DFT results

GGA-PBEsol run on bare (110)-oriented W, band of the bend of CH bonded to two C and two W (mixed with the bend of CH bonded to two C and W; C-C stretch of CH bonded to two C and W; the 3rd highest in wavenumber of 5 such; 2 modes per cell) at the reacting site after the step RuCp2 → Ru(C5H5)* + C5H5*, 1.1 nm² cell (remark: such values missed their lab check in r2SCAN+rVV10; the product may have lower forms) finished: harmonic vibrational frequency (intensity-weighted average) = 878 cm^-1
LAK on r2SCAN geometries run on amorphous Ga-Zn-O with Ga:Zn = 5:1, Ga atom (neighbours O at 1.78, 1.84, 1.88 and 2.09 Å; nearest metal Ga at 3.11 Å; 1.68 Å from the defect) at an O vacancy (charge +2; the missing O was bonded to 3 Ga; nearest metals Ga at 1.7 Å, Ga at 2.4 Å, Ga at 2.7 Å, Ga at 2.9 Å and Ga at 3.2 Å) (remark: such values missed their lab check; a learned potential made the glass) finished: ⁷¹Ga NMR quadrupolar coupling parameter C_Q = 32.7 MHz, η (EFG) = 0.55